First-principles data

Hf0.5Zr0.5O2 (Pca2₁), (011) film at -3% biaxial strain, one quasi-random Hf16Zr16O64 cell, single domain, axis 1 the long one and 3 along the polarization as counted from fluorite | LDA (remark: not checked against measurements) | piezoelectric stress constant e33: -2.10 C/m² | piezoelectric stress constant e31: -0.60 C/m² | piezoelectric stress constant e32: -1.39 C/m² | piezoelectric stress constant e15: 0.08 C/m² | piezoelectric stress constant e24: 1.09 C/m²
magnesium-doped ZrO2 in the polar Pca2_1 phase, Mg on 3.12% of cation sites with compensating V_O on 1.56% of O sites, (001) film at -2% biaxial strain, one quasi-random Zr31MgO63 cell, single domain, axis 1 the long one and 3 along the polarization as counted from fluorite | LDA (remark: not checked against measurements; functionals disagree widely) | piezoelectric stress constant e33: -0.95 C/m²
wz-AlN:Zn,V with 8.33% Zn and 4.17% V as percentages of all cation sites, stress-free, one quasi-random Al42Zn4V2N48 cell, single domain | r2SCAN (remark: not checked against measurements) | piezoelectric stress constant e33: 1.36 C/m² | piezoelectric stress constant e31: -0.53 C/m² | piezoelectric stress constant e15: -0.27 C/m² | e31,f: -0.94 C/m²
Hf0.5Zr0.5O2 (polar orthorhombic, No. 29) doped with La and Ta on 6.25% and 6.25% of the cation sites respectively, stress-free, one quasi-random Hf14Zr14La2Ta2O64 cell, single domain, axis 1 the long one and 3 along the polarization as counted from fluorite | LDA (remark: not checked against measurements) | piezoelectric stress constant e33: -1.78 C/m² | piezoelectric stress constant e31: -1.38 C/m² | piezoelectric stress constant e32: -1.47 C/m² | piezoelectric stress constant e15: -0.17 C/m² | piezoelectric stress constant e24: 0.79 C/m²
wurtzite AlN with C on 2.08% of the anion sites and O on 2.08% of the anion sites, stress-free, Al48CN46O cell, single domain | LDA (remark: not checked against measurements) | piezoelectric stress constant e33: 1.47 C/m² | piezoelectric stress constant e31: -0.69 C/m² | piezoelectric stress constant e15: -0.34 C/m² | e31,f: -1.15 C/m²
beryllium-doped Hf0.5Zr0.5O2 in the polar Pca2_1 phase, Be on 3.12% of cation sites with compensating V_O on 1.56% of O sites, (111) film at -2% biaxial strain, one quasi-random Zr16Hf15BeO63 cell, single domain, axis 1 the long one and 3 along the polarization as counted from fluorite | PBEsol (remark: not checked against measurements) | piezoelectric stress constant e33: -1.70 C/m² | piezoelectric stress constant e31: -1.20 C/m² | piezoelectric stress constant e32: -1.65 C/m² | piezoelectric stress constant e15: -0.20 C/m² | piezoelectric stress constant e24: 0.73 C/m²
wurtzite AlN with 16.7% Gd on the cation sublattice, (0001) film at +1% biaxial strain, one quasi-random Al40Gd8N48 cell, single domain | r²SCAN+rVV10 (remark: not checked against measurements) | piezoelectric stress constant e33: 1.77 C/m² | piezoelectric stress constant e31: -0.64 C/m² | piezoelectric stress constant e15: -0.34 C/m² | e31,f: -1.34 C/m²
polar orthorhombic (Pca21) HfO2 with Ti on 6.25% of the cation sites, (111) film at -1% biaxial strain, one quasi-random Hf30Ti2O64 cell, single domain, axis 1 the long one and 3 along the polarization as counted from fluorite | PBEsol (remark: not checked against measurements) | piezoelectric stress constant e33: -1.51 C/m² | piezoelectric stress constant e31: -1.62 C/m² | piezoelectric stress constant e32: -1.58 C/m² | piezoelectric stress constant e15: -0.27 C/m² | piezoelectric stress constant e24: 0.75 C/m²
Y–Sc co-doped polar o-phase HfO2 (Pca2_1) with Y on 6.25% and Sc on 6.25% of cation sites, compensated by vacancies on 3.12% of O sites, stress-free, one quasi-random Hf28Y2Sc2O62 cell, single domain, axis 1 the long one and 3 along the polarization as counted from fluorite | LDA (remark: not checked against measurements) | piezoelectric stress constant e33: -1.13 C/m² | piezoelectric stress constant e31: -0.57 C/m² | piezoelectric stress constant e32: -1.15 C/m² | piezoelectric stress constant e15: 0.04 C/m² | piezoelectric stress constant e24: 0.69 C/m²
wurtzite GaN with Er on 16.7% of the cation sites, stress-free, one quasi-random Ga40Er8N48 cell, single domain | PBEsol (remark: not checked against measurements) | piezoelectric stress constant e33: 1.27 C/m² | piezoelectric stress constant e31: -0.53 C/m² | piezoelectric stress constant e15: -0.31 C/m² | e31,f: -1.04 C/m²
wurtzite AlN with 8.33% Lu on the cation sublattice, (0001) film at +1% biaxial strain, one quasi-random Al44Lu4N48 cell, single domain | LDA (remark: not checked against measurements) | piezoelectric stress constant e33: 2.09 C/m² | piezoelectric stress constant e31: -0.67 C/m² | piezoelectric stress constant e15: -0.28 C/m² | e31,f: -1.54 C/m²
wurtzite AlN with 33.3% La on the cation sublattice, (0001) film at -2% biaxial strain, one quasi-random Al32La16N48 cell, single domain | r2SCAN (remark: not checked against measurements) | piezoelectric stress constant e33: 0.66 C/m² | piezoelectric stress constant e31: -0.84 C/m² | piezoelectric stress constant e15: -0.86 C/m² | e31,f: -1.13 C/m²